Computed values

| formula | space group | system | theory | CBM depth below vacuum [eV] |
|---|---|---|---|---|
| ilmenite NaO3Sb(10-11) | R-3 | 9.0 Å thick | PBE0@PBE | 3.76 |